| formula | symmetry | system | measured | functional | remark | result |
|---|---|---|---|---|---|---|
| MoGeSi | Pnma | (100) surface, 6.2 Å film | - | DFT-PBE | doubtful: it includes the strain energy of another functional's geometry | γ_surf 1.95 J m⁻² |
| monoclinic In₃Ga₃Al₂N₈ | No. 8 | - | - | PBE0 | - | calculated widest band gap in the vicinity of the Fermi level 2.598 eV; calculated HOMO-LUMO gap 2.598 eV |
| Ge3Si | P3m1 | Mn substituting for Si (site 2 of 2), 1 in 8 | - | DFT-PBEsol | - | a 3.964 Å; unit-cell edge length c 13.06 Å; average bond length at the dopant site (4 nearest neighbors) 2.404 Å; change in average atomic volume 0.218 % |
| tetragonal Mn₂ZnAl | No. 123 | - | - | DFT-PBEsol | - | net magnetization 1.25 μB per atom |
| rh-In₂O₃ | - | - | optical gap = 3.7 eV (corundum (α)) | rSCAN | - | calculated widest band gap in the vicinity of the Fermi level 1.504 eV; calculated HOMO-LUMO gap 1.504 eV |
| rock-salt ZnO | Fm-3m | N substituting for O, 1 in 16 | - | DFT-PBE | - | substitution energy 4.46 eV |
| hexagonal MoSeTe | No. 187 | neutral molybdenum vacancy defect (next to 6 Se), calculated in a cell of 24 atoms | - | rev-vdW-DF2 | doubtful: the moment doesn't fit the electron count, so bands are partly filled on this k-mesh | net spin magnetization integrated over the cell 1.476 μ_B; largest atomic spin magnetic moment 0.318 μ_B |
| Janus PtSSe | P3m1 | sheet, 1 layer | - | DFT (LDA) | doubtful | electron affinity χ 5.10 eV |
| Si₄H | - | two-dimensional crystal | - | hybrid DFT (HSE06) | - | electron affinity χ 3.57 eV |
| orthorhombic W₂SSe₃ | No. 26 | two-dimensional crystal, number of layers: 1 | - | PET-OMat-S+D3(BJ) (machine-learned potential) | - | cleaving energy 0.55 J m⁻² |
| fluorite-type PtGa2 | Fm-3m | (110) surface, 4.2 Å film | - | DFT-PBEsol | - | average nearest-neighbor distance ⟨dNN⟩ 2.544 Å; z_max − z_min of the slab's atomic positions 2.163 Å; shortest interatomic contact 2.544 Å |
| YSc4N5 | C2/m | (100) surface, 9.3 Å film | - | DFT-PBEsol | - | electron affinity χ 3.21 eV |
| (010) orthorhombic TaNbAsP surface | No. 44 | 5.1 Å thin film | - | DFT (r2SCAN) | - | average DOS within approximately ±0.2 eV of the Fermi level 0.887 states/eV per atom |
| InCo | Pm-3m | (110) surface, 13.0 Å film | - | vdW-DF-cx | doubtful: it includes the strain energy of another functional's geometry | γ_surf 1.50 J m⁻² |
| orthorhombic SnSiO₄ | No. 20 | - | - | PBE+D3(BJ) | doubtful: it includes the strain energy of another functional's geometry | ΔEf -2.08 eV/atom |
| ScCl3 | R-3 | sheet, 2 layers | - | r2SCAN+D3(BJ) | - | electron effective mass m* 2.25 mₑ |
| monoclinic CaGa₄O₇ | No. 15 | neutral gallium vacancy defect (site 2 of 2), calculated in a cell of 24 atoms | - | DFT-PBE | - | average outward relaxation of the first-neighbor shell around the defect 0.202 Å; maximum displacement of a host atom from its unrelaxed position 0.497 Å |
| β-Si₃N₄ | - | neutral lithium interstitial, calculated in a cell of 42 atoms | undoped Si3N4 (amorphous): band gap = 5.0 eV (298 K) | r2SCAN+rVV10 | - | calculated widest band gap in the vicinity of the Fermi level 4.878 eV; calculated HOMO-LUMO gap 0.000 eV |
| (110) beta-HgS surface | - | 18.7 Å thin film | - | DFT-PBE | - | electron affinity χ 5.37 eV |
| TaVSn₂S₈ | - | two-dimensional crystal | - | DFT-PBE | - | calculated VBM–CBM gap 0.00 eV |
| monoclinic SbNbS₄ | No. 10 | two-dimensional crystal, number of layers: 1 | - | DFT-PBE | doubtful: it includes the strain energy of another functional's geometry | ΔEf -0.56 eV/atom |
| rhombohedral K₂CaC₂O₆ | No. 166 | barium at the potassium position, 1-in-8 replacement | - | DFT-PBEsol | - | calculated widest band gap in the vicinity of the Fermi level 4.114 eV; calculated HOMO-LUMO gap 0.000 eV |
| Ti3Co2NiSi2Ge | Pm | - | - | DFT-PBE | - | average bond length from Si to its 9 closest atoms 2.469 Å; average bond length from Ge to its 9 closest atoms 2.549 Å |
| triclinic Zn₄Sn₂SiGeN₈ | No. 1 | - | - | revTPSS | - | electron effective mass m* 0.14 mₑ |